When SmIrSi₃ in I4mm, #107 is calculated with DFT-HSE06, the electrical conductivity per relaxation time σ/τ of the undoped material at 300 K is 390 ×10¹⁸ per Ω m s, the electrical conductivity per relaxation time σ/τ of the undoped material at 600 K is 390 ×10¹⁸ per Ω m s and the electrical conductivity per relaxation time σ/τ of the undoped material at 900 K is 390 ×10¹⁸ per Ω m s.
When Bi₈Te₉ in R3̄m, #166 is calculated with r2SCAN+rVV10, the square root of the c-axis mean-square displacement (MSD) of Bi at 298 K is 0.137 angstrom, the rms thermal displacement of Bi atoms normal to the c axis at 298 K is 0.114 angstrom, the square root of the c-axis mean-square displacement (MSD) of Te at 298 K is 0.116 angstrom and the rms thermal displacement of Te atoms normal to the c axis at 298 K is 0.104 angstrom.
We ran DFT-r2SCAN on Cu4SiP8 in I41/a (at 300 K) and found that its 3rd-order/2nd-order force ratio in percent for thermal displacements with classical statistics is 18, its four-phonon scattering as a percentage of all scattering of heat-carrying phonons is 19 and its percent of lattice heat conduction due to interband phonon tunneling is 23.
When free carriers (electrons) in layered antiperovskite Na₄OI₂ is calculated with HSE06+SOC, the Seebeck coefficient α for a doping density of 1e+18/cm³ at 900 K is -478 μV/K, the Seebeck coefficient α for a doping density of 1e+19/cm³ at 900 K is -283 μV/K and the Seebeck coefficient α for a doping density of 1e+20/cm³ at 900 K is -114 μV/K.
When CuCrSe₂ in R3m, #160 is calculated with DFT-r2SCAN (remark: may be too low, without LO-TO splitting), the high-frequency edge of the phonon DOS is 298 cm-1.
When Ca2Sn3O8 in C2/m (at 600 K) is calculated with DFT-r2SCAN, the grain-interior phonon thermal conductivity parallel to a at 100 nm grain size is 2.7 W/m·K, the b-axis lattice thermal conductivity of a single 100 nm grain is 4.0 W/m·K and the single-grain lattice thermal conductivity κl (c axis, 100 nm grain) is 4.3 W/m·K.
When IrSbS₄ in C2/m, #12 is calculated with DFT-HSE06, the clamped-ion dielectric permittivity ε(∞) is 9.11, the optical index n is 3.02, the optical birefringence is 1.005, the reflectance in the transparent region below the gap is 0.252 and the electronic polarizability is 21.8 Å³ per formula unit.
We ran r2SCAN+SOC on holes in Li3PrSb2 in P-3m1 (remark: The undoped crystal's own electrons and holes change the coefficient by 10 μV/K or more up to 10¹⁹ per cm³ at 300 K, up to 10²⁰ at 600 K and up to 10²⁰ at 900 K, and the second set's often at heavier doping and lower temperature too. Those values, of which some even have their sign reversed, hang on the overlap, and on giving electrons and holes the same relaxation time. r2SCAN can close a real gap. In the DFT code and without spin-orbit coupling, HSE06 gives these bands a gap of 0.07 eV) and found that its Seebeck coefficient α for a doping density of 1e+18/cm³ at 300 K is -38 μV/K, its Seebeck coefficient α for a doping density of 1e+19/cm³ at 300 K is -29 μV/K, its Seebeck coefficient α for a doping density of 1e+20/cm³ at 300 K is 50 μV/K and its Seebeck coefficient α for a doping density of 1e+21/cm³ at 300 K is 22 μV/K.
When Sr₂PtSbO₆ in C2/m, #12 is calculated with DFT-r2SCAN (remark: without LO-TO splitting), the ω_max(Γ) is 762 cm-1.
We ran DFT-r2SCAN on tetragonal Pt₂Si and found that its plasma frequency ωp is 7.4 eV, its r.m.s. band velocity at the Fermi level is 1.17 ×10⁶ m/s, its logarithmic moment ωln of the Eliashberg function is 12 meV, its coupling-weighted RMS phonon energy is 21 meV, its λ⟨ω²⟩ is 110 meV² and its energy below which phonons contribute 50% of the EPC constant λ is 9.6 meV.
When free carriers (electrons) in Sn₂SiF₈ in C2/m, #12 is calculated with HSE06+SOC, the largest ratio of power factor to scattering time at 300 K is 20 ×10¹⁰ W/(m K² s), the largest ratio of power factor to scattering time at 600 K is 33 ×10¹⁰ W/(m K² s) and the largest ratio of power factor to scattering time at 900 K is 41 ×10¹⁰ W/(m K² s).
We ran r2SCAN+rVV10 on PbSe₂ in Pa3̄, #205 and found that its energy above the convex hull is 67 meV/atom, its atomization energy per atom is 3.21 eV atom⁻¹, its crystal density is 6.56 g cm⁻³ and its ΔEf with SOC is -0.314 eV atom⁻¹.